At the r2SCAN+rVV10 level, MnMoSb2 in P63/m shows a magnetic moment of 0.0 μB per atom. According to r2SCAN+U+rVV10, lead manganite in R-3c has a density of 9.00 g/cm³ and a states at Fermi level of 0.306 per eV per atom.